DFT results

Co₃AlGa₂ in P3̄m1, No. 164 by RPA@r2SCAN -> energy of mixing from CoAl and CoGa in the Pm-3m structure -2.758 meV/atom